Relaxed structures from a DFT study of these cases:
- an N vacancy with added H near the interface of Al2O3 on GaN(0001)
- an N vacancy near the interface of Al2O3 on GaN(0001)

They can include metastable forms and reference structures, such as a clean host or a free molecule. Learned potentials proposed many of the starting structures, and made any amorphous part.

A periodic cell (Al52Ga75H5N74O79, charge +1, net moment 1 μB), relaxed in r2SCAN:
285
Lattice="11.4785 0 0 -0.4415 11.47 0 -0.3313 -0.3754 23.6772" pbc="T T T"
N 7.851 5.509 0.041
N 0.782 10.118 0.016
N 8.735 2.472 0.11
N 2.516 4.024 0.089
N 10.949 4.805 0.128
N 6.947 8.565 0.148
N 6.529 0.183 0.23
N 0.328 1.711 0.185
N 4.735 6.277 0.176
N 3.891 9.374 0.19
N 1.669 7.082 0.254
N 10.02 7.846 0.274
N 9.143 10.904 0.276
Ga 5.152 1.496 0.665
Ga 2.151 2.208 0.695
Ga 7.347 3.749 0.667
Ga 4.307 4.476 0.749
Ga 2.534 10.643 0.729
Ga 8.29 0.747 0.842
Ga 10.466 3.029 0.765
Ga 1.216 5.262 0.8
Ga 9.565 6.017 0.792
Ga 6.548 6.761 0.766
Ga 3.47 7.586 0.81
Ga 0.312 8.391 0.774
Ga 5.656 9.84 0.821
Ga 10.951 11.362 0.778
Ga 8.666 9.102 0.869
N 5.18 1.45 2.661
N 2.107 2.219 2.671
N 10.502 3.001 2.725
N 7.393 3.739 2.673
N 4.305 4.495 2.717
N 9.609 6.028 2.749
N 6.52 6.795 2.732
N 0.295 8.398 2.71
N 2.533 10.634 2.701
N 10.937 11.408 2.725
N 8.278 0.708 2.773
N 1.231 5.307 2.776
N 3.411 7.569 2.775
N 8.698 9.111 2.796
N 5.63 9.862 2.764
Ga 3.43 0.947 3.333
Ga 5.643 3.218 3.328
Ga 4.757 6.272 3.347
Ga 1.604 7.134 3.311
Ga 6.501 0.194 3.359
Ga 0.348 1.72 3.352
Ga 8.725 2.498 3.363
Ga 2.552 3.986 3.356
Ga 10.942 4.774 3.389
Ga 7.836 5.505 3.352
Ga 10.024 7.822 3.358
Ga 6.941 8.577 3.396
Ga 3.853 9.367 3.366
Ga 0.78 10.157 3.37
Ga 9.168 10.901 3.384
N 6.516 0.17 5.312
N 3.439 0.908 5.296
N 0.351 1.704 5.315
N 8.754 2.474 5.323
N 5.66 3.21 5.293
N 2.574 3.927 5.317
N 7.874 5.506 5.308
N 4.795 6.258 5.305
N 10.036 7.81 5.314
N 6.958 8.581 5.342
N 3.843 9.31 5.327
N 0.778 10.148 5.318
N 9.181 10.885 5.335
N 10.992 4.775 5.353
H 2.089 6.576 5.761
Ga 4.338 4.47 5.936
Ga 0.28 8.397 5.918
Ga 11.372 -0.06 5.993
Ga 8.287 0.683 5.959
Ga 5.194 1.437 5.951
Ga 2.119 2.151 5.98
Ga 10.513 2.962 5.987
Ga 7.418 3.731 5.956
Ga 9.627 6.024 5.973
Ga 6.569 6.782 5.953
Ga 3.572 7.537 6.022
Ga 8.726 9.106 5.972
Ga 5.637 9.865 5.962
Ga 2.545 10.615 5.978
Ga 1.266 5.094 6.085
N -0.068 -0.108 7.943
N 8.298 0.66 7.909
N 5.181 1.438 7.895
N 2.105 2.182 7.938
N 10.526 2.94 7.943
N 7.424 3.73 7.903
N 4.321 4.497 7.875
N 9.619 6.008 7.915
N 6.551 6.801 7.893
N 3.445 7.561 7.926
N 0.372 8.285 7.869
N 8.774 9.081 7.916
N 5.637 9.869 7.903
N 2.541 10.614 7.919
N 1.223 5.222 8.007
Ga 8.743 2.438 8.549
Ga 5.648 3.218 8.512
Ga 4.792 6.272 8.514
Ga 6.986 8.606 8.521
Ga 6.52 0.193 8.559
Ga 3.432 0.916 8.593
Ga 0.356 1.656 8.641
Ga 2.598 3.943 8.58
Ga 10.894 4.729 8.609
Ga 7.852 5.516 8.566
Ga 1.685 7.037 8.578
Ga 10.077 7.776 8.573
Ga 3.874 9.365 8.558
Ga 0.799 10.068 8.6
Ga 9.198 10.872 8.58
N 5.641 3.245 10.432
N 4.79 6.309 10.422
N 6.996 8.656 10.446
N 6.495 0.239 10.501
N 3.406 0.914 10.541
N 8.748 2.44 10.482
N 2.612 3.96 10.524
N 7.823 5.526 10.522
N 1.702 7.02 10.549
N 10.083 7.746 10.523
N 3.861 9.366 10.486
N 9.223 10.878 10.519
N 0.354 1.625 10.63
N 10.88 4.733 10.568
N 0.807 10.003 10.56
Ga 1.232 5.205 11.012
Ga 7.402 3.71 11.056
Ga 4.39 4.544 11.088
Ga 6.52 6.861 11.082
Ga 3.495 7.578 11.093
Ga 8.782 9.101 11.088
Ga 5.642 9.915 11.07
Ga 8.287 0.657 11.184
Ga 5.156 1.51 11.173
Ga 2.132 2.197 11.223
Ga 10.48 2.914 11.157
Ga 2.541 10.601 11.212
Ga 9.541 6.016 11.283
Ga 0.345 8.228 11.256
Ga -0.505 11.259 11.295
H 8.319 0.588 12.715
O 1.11 5.031 12.84
O 6.586 7.389 12.837
O 4.796 1.937 12.94
O 7.322 3.364 12.875
O 4.785 4.781 12.92
O 3.88 7.504 12.89
O 9.082 8.958 12.913
O 5.334 9.999 12.879
O 1.833 2.453 13.053
O 10.397 3.003 13.086
O 9.036 6.133 13.131
O -0.242 10.705 13.085
O 2.556 10.836 13.088
O 0.231 7.851 13.155
Al 5.607 3.307 13.748
Al 8.143 7.678 13.668
Al 0.508 3.596 13.799
Al 5.294 8.387 13.813
Al 8.728 2.906 13.893
Al 4.031 6.065 13.924
Al 0.844 6.382 13.943
Al 4.165 10.903 13.94
Al 10.572 9.204 14.072
Al 1.132 11.143 14.306
Al 2.837 2.405 14.538
O 8.653 1.333 14.749
O -0.287 5.235 14.825
O 2.431 6.2 14.764
Al 9.341 5.74 14.914
O 6.965 8.629 14.852
O 5.536 0.476 15.011
O 4.116 3.603 14.99
O 4.246 9.427 14.972
O 5.084 6.864 15.063
O 9.65 7.629 15.097
O 3.045 0.744 15.214
O 0.416 0.787 15.174
O 6.653 2.984 15.226
O 8.979 4.022 15.188
O 0.708 9.626 15.227
O 9.438 10.249 15.211
Al 10.142 0.505 15.371
O 1.355 3.152 15.367
Al 7.024 1.179 15.593
O 7.531 5.951 15.646
Al 7.956 9.65 15.944
Al 6.502 7.326 16.128
Al 7.459 4.231 16.288
Al 4.5 0.848 16.499
Al 2.42 6.503 16.511
Al 0.619 1.981 16.637
Al -0.16 5.073 16.632
O 7.255 11.104 16.564
Al 4.338 3.973 16.72
Al 4.067 9.169 16.662
O 10.323 1.447 16.844
O 2.585 8.227 16.85
O 0.741 6.511 16.893
Al 0.973 9.107 16.888
O 9.729 5.834 16.961
Al 9.618 7.619 17.018
O 7.968 8.279 17.081
O 6.143 1.452 17.207
O 3.807 2.377 17.271
O 5.325 8.066 17.349
O 5.916 4.538 17.36
O 3.222 5.221 17.416
O 10.762 8.913 17.433
O -0.02 3.564 17.512
O 3.972 10.764 17.461
O 8.496 3.832 17.775
Al 9.557 2.472 18.026
Al 7.141 0.382 18.082
O 1.51 1.408 18.119
O 1.55 9.869 18.472
Al 9.051 5.371 18.698
O 8.487 1.205 18.762
Al 3.278 2.329 18.954
O 9.688 7.234 19.006
Al 5.061 7.688 19.061
Al 10.258 9.317 19.111
Al 1.522 -0.01 19.204
Al 5.88 4.648 19.186
O 5.897 10.811 19.255
O -0.64 11.033 19.305
Al 0.3 3.482 19.39
O 2.122 3.689 19.354
Al 2.918 5.331 19.373
O 4.638 6.022 19.423
O 3.739 8.826 19.43
O 8.669 10.135 19.358
Al 4.084 10.667 19.359
O 10.558 2.208 19.506
O 10.695 4.971 19.461
O 1.664 6.655 19.458
O 3.39 0.62 19.605
Al 1.935 8.459 19.646
Al 9.853 0.515 19.679
O 4.793 3.285 19.665
O 7.52 5.215 19.705
Al -0.203 6.68 19.816
O 6.484 8.106 19.939
Al 7.1 9.699 19.864
O 0.104 8.52 20.076
O 1.57 -0.261 21.131
O 6.721 2.101 21.348
O 0.526 3.633 21.32
O 3.029 5.152 21.308
O 3.969 10.636 21.331
O 9.313 0.644 21.413
Al 5.226 2.954 21.543
O 5.79 4.782 21.542
O 2.026 8.663 21.471
O 3.396 2.303 21.563
O 8.953 3.872 21.586
Al 7.586 5.139 21.64
O 10.777 6.336 21.561
O 7.225 9.769 21.637
Al 3.157 0.474 21.666
O 8.001 6.928 21.722
O 4.815 7.652 21.749
O 10.011 9.275 21.734
Al 0.461 9.61 21.743
Al 8.339 2.146 21.893
Al 2.224 3.657 21.868
Al 10.598 4.536 21.911
Al 6.614 8.079 21.881
Al 4.464 5.907 21.983
Al 3.652 9.015 22.004
Al 9.607 7.538 22.122
Al 8.749 10.491 22.132
H -0.025 1.322 22.841
H 6.233 -0.226 22.886
H 1.347 6.719 22.909
N 3.083 0.526 23.65
N 5.252 2.877 23.654

A periodic cell (Al52Ga75H5N74O79), relaxed in r2SCAN:
285
Lattice="11.4785 0 0 -0.4415 11.47 0 -0.3313 -0.3754 23.6772" pbc="T T T"
N 7.853 5.506 0.04
N 8.738 2.469 0.117
N 2.52 4.019 0.085
N 10.949 4.804 0.124
N 6.94 8.564 0.15
N 6.529 0.176 0.24
N 0.328 1.715 0.192
N 4.737 6.272 0.173
N 1.667 7.082 0.236
N 3.889 9.372 0.189
N 10.005 7.844 0.252
N 9.142 10.903 0.279
Ga 5.152 1.491 0.679
Ga 2.154 2.206 0.708
Ga 7.35 3.747 0.68
Ga 0.298 8.402 0.735
Ga 2.532 10.638 0.739
Ga 10.469 3.032 0.783
Ga 4.31 4.474 0.759
Ga 1.218 5.257 0.795
Ga 9.568 6.018 0.798
Ga 6.547 6.757 0.776
Ga 3.472 7.582 0.81
Ga 5.648 9.834 0.84
Ga 10.951 11.366 0.785
Ga 8.289 0.745 0.856
Ga 8.661 9.099 0.873
N 0.274 8.419 2.64
N 5.181 1.442 2.667
N 2.113 2.217 2.675
N 10.509 3.011 2.736
N 7.4 3.738 2.678
N 4.313 4.488 2.715
N 6.521 6.789 2.733
N 2.53 10.623 2.707
N 10.934 11.415 2.727
N 8.275 0.709 2.784
N 1.239 5.303 2.756
N 9.617 6.032 2.751
N 3.408 7.555 2.763
N 8.691 9.113 2.796
N 5.616 9.85 2.778
Ga 1.589 7.139 3.219
Ga 3.429 0.937 3.349
Ga 5.649 3.211 3.339
Ga 6.497 0.18 3.377
Ga 0.354 1.725 3.363
Ga 8.735 2.501 3.381
Ga 2.561 3.987 3.381
Ga 10.962 4.785 3.424
Ga 7.845 5.506 3.366
Ga 4.757 6.264 3.377
Ga 10.03 7.832 3.357
Ga 6.936 8.57 3.409
Ga 3.839 9.34 3.409
Ga 0.771 10.149 3.371
Ga 9.167 10.901 3.393
H 1.132 7.597 4.754
N 6.512 0.134 5.325
N 3.44 0.885 5.307
N 0.362 1.711 5.319
N 8.787 2.478 5.335
N 5.69 3.18 5.297
N 2.603 3.913 5.322
N 7.899 5.504 5.317
N 4.825 6.229 5.316
N 10.018 7.826 5.316
N 6.952 8.572 5.349
N 0.763 10.157 5.323
N 9.181 10.885 5.341
N 11.08 4.827 5.374
N 3.793 9.213 5.355
Ga 4.365 4.448 5.932
Ga 11.373 -0.044 5.995
Ga 8.288 0.682 5.961
Ga 5.198 1.414 5.954
Ga 2.129 2.168 5.983
Ga 10.569 3.018 5.988
Ga 7.44 3.728 5.958
Ga 9.663 6.021 5.971
Ga 6.562 6.771 5.959
Ga 3.333 7.309 6.027
Ga 0.235 8.431 5.955
Ga 8.708 9.107 5.975
Ga 5.582 9.806 5.966
Ga 2.55 10.577 5.978
Ga 1.473 5.362 6.061
N -0.063 -0.107 7.948
N 8.304 0.658 7.913
N 5.189 1.43 7.901
N 2.117 2.174 7.945
N 10.539 2.943 7.946
N 7.436 3.725 7.908
N 4.338 4.485 7.881
N 9.633 6.007 7.921
N 6.566 6.794 7.904
N 0.376 8.286 7.886
N 8.778 9.08 7.923
N 5.641 9.861 7.91
N 2.547 10.604 7.926
N 1.243 5.22 8.044
N 3.463 7.55 7.974
Ga 8.758 2.438 8.542
Ga 5.658 3.211 8.512
Ga 4.801 6.27 8.515
Ga 6.988 8.598 8.521
Ga 6.525 0.182 8.554
Ga 3.439 0.907 8.59
Ga 0.367 1.659 8.637
Ga 2.603 3.944 8.574
Ga 10.928 4.733 8.595
Ga 7.868 5.513 8.563
Ga 1.705 7.026 8.592
Ga 10.081 7.772 8.578
Ga 3.879 9.341 8.553
Ga 0.807 10.069 8.606
Ga 9.204 10.87 8.578
N 5.652 3.237 10.438
N 4.803 6.298 10.435
N 6.505 0.233 10.502
N 3.414 0.908 10.546
N 8.757 2.437 10.482
N 2.625 3.953 10.534
N 7.834 5.52 10.526
N 10.089 7.745 10.532
N 7.003 8.651 10.452
N 3.868 9.365 10.495
N 9.231 10.875 10.522
N 0.362 1.624 10.633
N 10.886 4.731 10.573
N 1.707 7.021 10.578
N 0.812 10.003 10.57
Ga 1.241 5.2 11.005
Ga 10.488 2.915 11.15
Ga 7.412 3.705 11.053
Ga 4.399 4.537 11.087
Ga 6.53 6.854 11.081
Ga 3.506 7.573 11.089
Ga 8.788 9.098 11.088
Ga 5.648 9.91 11.066
Ga 8.294 0.655 11.179
Ga 5.165 1.504 11.171
Ga 2.141 2.194 11.22
Ga 2.551 10.597 11.212
Ga 9.552 6.009 11.279
Ga 0.353 8.226 11.261
Ga -0.498 11.259 11.293
H 8.33 0.596 12.713
O 1.114 5.021 12.842
O 6.593 7.381 12.842
O 4.81 1.923 12.944
O 7.329 3.362 12.879
O 4.788 4.772 12.93
O 3.89 7.502 12.895
O 9.086 8.96 12.918
O 5.351 9.994 12.882
O 1.839 2.44 13.058
O 10.402 2.994 13.089
O 9.041 6.132 13.136
O -0.238 10.705 13.09
O 2.564 10.836 13.097
O 0.231 7.852 13.169
Al 5.612 3.3 13.746
Al 8.15 7.675 13.666
Al 0.514 3.585 13.793
Al 5.301 8.38 13.809
Al 8.736 2.9 13.889
Al 4.035 6.062 13.923
Al 0.846 6.374 13.936
Al 4.179 10.894 13.934
Al 10.576 9.203 14.069
Al 1.137 11.145 14.306
Al 2.837 2.403 14.543
O 8.651 1.33 14.754
O -0.287 5.238 14.829
O 2.432 6.198 14.765
Al 9.344 5.736 14.913
O 6.969 8.623 14.856
O 5.532 0.47 15.018
O 4.118 3.593 14.998
O 4.253 9.42 14.972
O 5.086 6.856 15.069
O 9.648 7.626 15.104
O 3.037 0.75 15.232
O 0.414 0.789 15.17
O 6.65 2.979 15.231
O 8.98 4.017 15.188
O 0.713 9.633 15.234
O 9.442 10.245 15.216
Al 10.142 0.502 15.368
O 1.354 3.153 15.369
Al 7.021 1.176 15.594
O 7.532 5.944 15.655
Al 7.959 9.645 15.945
Al 6.503 7.32 16.128
Al 7.461 4.225 16.289
Al 4.495 0.845 16.502
Al 2.42 6.497 16.511
Al 0.619 1.975 16.635
Al -0.16 5.066 16.632
O 7.253 11.098 16.564
Al 4.342 3.967 16.725
Al 4.068 9.164 16.66
O 10.322 1.438 16.844
O 2.583 8.223 16.849
O 0.747 6.495 16.911
Al 0.975 9.112 16.891
O 9.731 5.83 16.966
Al 9.619 7.614 17.017
O 7.969 8.276 17.086
O 6.142 1.445 17.21
O 3.81 2.375 17.284
O 5.919 4.531 17.367
O 3.228 5.218 17.417
O 5.326 8.061 17.35
O 10.766 8.906 17.436
O -0.025 3.554 17.511
O 3.972 10.757 17.461
O 8.5 3.825 17.775
Al 9.562 2.467 18.026
Al 7.143 0.376 18.082
O 1.502 1.399 18.115
O 1.552 9.868 18.473
Al 9.054 5.365 18.698
O 8.488 1.201 18.761
Al 3.298 2.331 18.972
O 9.688 7.232 19.009
Al 5.061 7.685 19.062
Al 10.254 9.309 19.115
Al 1.522 -0.01 19.203
Al 5.885 4.645 19.193
O 2.127 3.684 19.35
O 8.665 10.132 19.348
O 5.897 10.809 19.256
O -0.642 11.025 19.309
Al 0.303 3.477 19.389
Al 2.921 5.327 19.374
O 4.641 6.018 19.423
O 3.739 8.822 19.425
Al 4.083 10.664 19.359
O 10.56 2.203 19.508
O 10.701 4.967 19.451
O 1.669 6.651 19.463
O 3.394 0.617 19.6
Al 1.937 8.456 19.647
Al 9.853 0.51 19.68
O 4.802 3.281 19.673
O 7.526 5.21 19.706
Al -0.2 6.675 19.813
O 6.482 8.106 19.939
Al 7.099 9.697 19.866
O 0.107 8.514 20.073
O 1.572 -0.256 21.124
O 6.726 2.098 21.35
O 0.529 3.635 21.316
O 3.033 5.145 21.305
O 3.969 10.632 21.328
O 9.312 0.639 21.413
O 5.792 4.779 21.539
O 2.026 8.669 21.466
O 3.397 2.299 21.556
Al 5.232 2.949 21.56
O 8.955 3.867 21.585
O 10.77 6.33 21.552
O 7.225 9.767 21.637
Al 3.158 0.471 21.675
Al 7.588 5.135 21.651
O 7.99 6.925 21.713
O 4.81 7.649 21.744
O 10.004 9.274 21.718
Al 0.461 9.617 21.739
Al 8.342 2.143 21.904
Al 2.226 3.653 21.872
Al 10.599 4.532 21.916
Al 6.608 8.079 21.888
Al 4.466 5.903 21.986
Al 3.65 9.015 22.01
Al 9.597 7.535 22.107
Al 8.748 10.489 22.139
H -0.025 1.329 22.847
H 6.234 -0.235 22.897
H 1.357 6.71 22.892
N 3.084 0.523 23.652
N 5.255 2.872 23.654
N 0.449 9.757 23.673

A periodic cell (Al52Ga75H5N74O79, charge +2), relaxed in r2SCAN:
285
Lattice="11.4785 0 0 -0.4415 11.47 0 -0.3313 -0.3754 23.6772" pbc="T T T"
N 7.845 5.492 0.032
N 0.79 10.084 0.04
N 8.72 2.446 0.092
N 2.521 3.998 0.069
N 10.934 4.777 0.099
N 6.526 0.165 0.224
N 0.335 1.677 0.174
N 4.742 6.259 0.167
N 6.957 8.549 0.153
N 3.897 9.362 0.188
N 1.676 7.056 0.269
N 10.035 7.832 0.291
N 9.148 10.885 0.28
Ga 5.151 1.479 0.658
Ga 2.153 2.19 0.686
Ga 10.458 2.986 0.715
Ga 7.343 3.73 0.651
Ga 4.306 4.46 0.733
Ga 1.205 5.216 0.742
Ga 2.54 10.628 0.731
Ga 8.286 0.723 0.83
Ga 9.556 6 0.763
Ga 6.551 6.746 0.756
Ga 3.492 7.573 0.781
Ga 0.324 8.364 0.798
Ga 5.665 9.824 0.812
Ga 10.957 11.334 0.782
Ga 8.674 9.085 0.873
N 5.175 1.434 2.659
N 2.102 2.212 2.676
N 10.481 2.937 2.675
N 7.388 3.722 2.664
N 4.297 4.489 2.711
N 1.196 5.242 2.738
N 9.589 6.017 2.723
N 6.522 6.784 2.728
N 2.534 10.623 2.711
N 10.951 11.364 2.737
N 8.274 0.672 2.763
N 3.433 7.557 2.765
N 0.348 8.323 2.78
N 8.722 9.083 2.807
N 5.639 9.844 2.758
Ga 1.665 7.023 3.171
Ga 3.424 0.944 3.337
Ga 0.344 1.692 3.337
Ga 8.705 2.462 3.341
Ga 5.636 3.204 3.309
Ga 10.878 4.716 3.277
Ga 7.825 5.487 3.34
Ga 4.771 6.258 3.342
Ga 6.496 0.178 3.353
Ga 2.549 3.976 3.353
Ga 10.04 7.789 3.366
Ga 6.952 8.564 3.391
Ga 3.864 9.37 3.355
Ga 0.796 10.118 3.389
Ga 9.172 10.88 3.384
N 10.768 4.645 5.236
N 6.497 0.166 5.306
N 3.402 0.964 5.304
N 0.346 1.693 5.305
N 8.697 2.426 5.303
N 5.65 3.21 5.277
N 2.533 4.06 5.328
N 7.855 5.504 5.301
N 4.775 6.288 5.306
N 10.084 7.783 5.329
N 6.972 8.581 5.34
N 3.85 9.36 5.316
N 0.797 10.083 5.343
N 9.19 10.871 5.339
H 0.274 4.598 5.484
Ga 5.18 1.441 5.95
Ga 7.408 3.722 5.949
Ga 4.373 4.477 5.929
Ga 11.386 -0.077 5.997
Ga 8.264 0.651 5.962
Ga 2.084 2.242 5.99
Ga 10.432 2.856 5.986
Ga 9.592 6.023 5.981
Ga 6.564 6.791 5.958
Ga 3.559 7.612 5.997
Ga 8.736 9.097 5.978
Ga 5.648 9.87 5.964
Ga 2.545 10.656 5.99
Ga 1.746 5.676 6.098
Ga 0.248 8.407 6.064
N -0.064 -0.09 7.944
N 8.302 0.667 7.91
N 5.183 1.454 7.891
N 2.1 2.22 7.937
N 10.528 2.955 7.924
N 7.428 3.739 7.892
N 4.331 4.518 7.864
N 1.27 5.318 7.942
N 9.627 6.023 7.908
N 6.56 6.814 7.893
N 3.442 7.585 7.915
N 8.782 9.087 7.919
N 5.643 9.882 7.902
N 2.541 10.641 7.926
N 0.361 8.323 7.961
Ga 5.653 3.231 8.513
Ga 4.799 6.295 8.512
Ga 6.99 8.619 8.529
Ga 6.521 0.209 8.565
Ga 3.433 0.949 8.595
Ga 0.357 1.676 8.643
Ga 8.743 2.45 8.553
Ga 2.597 3.981 8.562
Ga 10.93 4.753 8.555
Ga 7.857 5.52 8.569
Ga 10.062 7.784 8.616
Ga 3.881 9.396 8.565
Ga 0.805 10.115 8.645
Ga 9.203 10.882 8.59
Ga 1.696 7.099 8.657
N 5.644 3.262 10.428
N 4.796 6.33 10.418
N 6.499 0.257 10.503
N 3.408 0.936 10.539
N 8.754 2.458 10.478
N 2.614 3.989 10.505
N 10.901 4.751 10.524
N 7.833 5.537 10.518
N 10.085 7.759 10.549
N 7.003 8.671 10.45
N 3.866 9.386 10.488
N 9.23 10.891 10.527
N 0.357 1.644 10.624
N 1.714 7.049 10.593
N 0.812 10.029 10.588
Ga 1.238 5.225 11.021
Ga 10.488 2.939 11.147
Ga 7.405 3.723 11.06
Ga 4.395 4.563 11.084
Ga 6.532 6.873 11.087
Ga 3.515 7.602 11.114
Ga 8.784 9.119 11.112
Ga 5.652 9.931 11.076
Ga 8.292 0.676 11.187
Ga 5.159 1.528 11.176
Ga 2.134 2.222 11.217
Ga 2.55 10.625 11.226
Ga 9.553 6.021 11.286
Ga 0.346 8.255 11.292
Ga -0.503 11.283 11.319
H 8.327 0.612 12.717
O 1.098 5.046 12.839
O 6.608 7.393 12.841
O 4.793 1.953 12.937
O 7.325 3.37 12.873
O 4.794 4.791 12.912
O 3.905 7.515 12.901
O 9.092 8.971 12.93
O 5.351 10.003 12.881
O 1.838 2.471 13.043
O 10.398 3.02 13.072
O 9.054 6.133 13.131
O -0.235 10.722 13.102
O 2.568 10.839 13.096
O 0.236 7.865 13.174
Al 5.61 3.315 13.75
Al 8.164 7.679 13.681
Al 0.508 3.607 13.801
Al 5.318 8.39 13.822
Al 8.732 2.907 13.892
Al 4.047 6.069 13.928
Al 4.178 10.898 13.944
Al 0.848 6.391 13.956
Al 10.582 9.218 14.093
Al 1.144 11.15 14.329
Al 2.843 2.412 14.53
O 8.658 1.333 14.749
O -0.279 5.234 14.83
O 2.445 6.199 14.758
Al 9.351 5.734 14.918
O 6.977 8.629 14.86
O 5.537 0.485 15.007
O 4.121 3.614 14.986
O 4.267 9.428 14.976
O 5.098 6.862 15.071
O 9.649 7.625 15.103
O 0.424 0.79 15.196
O 3.046 0.751 15.214
O 6.657 2.986 15.224
O 8.983 4.02 15.188
O 0.714 9.624 15.236
O 9.448 10.256 15.23
Al 10.15 0.515 15.384
O 1.363 3.156 15.358
Al 7.028 1.181 15.593
O 7.545 5.952 15.655
Al 7.964 9.652 15.953
Al 6.513 7.325 16.138
Al 7.461 4.231 16.286
Al 4.502 0.851 16.497
Al 2.44 6.51 16.503
Al 0.628 2.002 16.645
Al -0.134 5.096 16.636
O 7.252 11.104 16.564
Al 4.336 3.974 16.719
Al 4.085 9.174 16.665
O 10.324 1.487 16.841
O 0.749 6.561 16.851
O 2.611 8.228 16.852
Al 0.977 9.068 16.888
O 9.747 5.829 16.974
Al 9.619 7.613 17.023
O 7.973 8.28 17.092
O 6.144 1.455 17.207
O 3.803 2.377 17.265
O 5.913 4.54 17.357
O 3.212 5.217 17.419
O 5.336 8.066 17.358
O 10.762 8.904 17.437
O 0.039 3.599 17.523
O 3.979 10.766 17.464
O 8.493 3.832 17.778
Al 9.521 2.457 18.04
Al 7.127 0.372 18.082
O 1.515 1.417 18.136
O 1.551 9.85 18.474
Al 9.054 5.366 18.704
O 8.477 1.183 18.77
Al 3.267 2.314 18.945
O 9.692 7.22 19.017
Al 5.066 7.681 19.066
Al 10.268 9.314 19.111
Al 1.528 -0.023 19.201
Al 5.878 4.639 19.18
O 5.899 10.795 19.257
O -0.634 11.031 19.298
Al 0.303 3.467 19.384
O 2.131 3.679 19.382
Al 2.915 5.326 19.371
O 4.636 6.015 19.431
O 1.653 6.644 19.449
O 3.742 8.815 19.445
O 8.681 10.124 19.376
Al 4.086 10.657 19.36
O 10.546 2.205 19.497
O 10.682 4.952 19.504
O 3.386 0.604 19.607
Al 1.936 8.448 19.649
Al 9.857 0.503 19.68
O 4.792 3.274 19.658
O 7.516 5.213 19.704
Al -0.206 6.674 19.83
O 6.492 8.093 19.946
Al 7.106 9.688 19.867
O 0.104 8.514 20.087
O 1.57 -0.284 21.141
O 6.707 2.066 21.337
O 0.522 3.6 21.319
O 3.023 5.149 21.311
O 3.973 10.626 21.335
O 9.32 0.632 21.414
Al 5.222 2.933 21.522
O 5.79 4.761 21.538
O 2.029 8.639 21.48
O 3.403 2.283 21.562
O 8.936 3.851 21.575
Al 7.583 5.127 21.628
O 10.791 6.33 21.578
O 7.23 9.758 21.642
Al 3.158 0.457 21.663
O 8.014 6.914 21.733
Al 2.227 3.637 21.834
O 4.825 7.64 21.757
O 10.022 9.264 21.755
Al 0.466 9.587 21.75
Al 8.326 2.124 21.875
Al 10.588 4.518 21.864
Al 6.624 8.067 21.88
Al 4.47 5.893 21.967
Al 3.658 9.002 21.994
Al 9.619 7.53 22.133
Al 8.755 10.478 22.131
H 0 1.27 22.829
H 6.227 -0.24 22.879
H 1.342 6.714 22.924
N 3.082 0.508 23.653
N 5.25 2.858 23.653
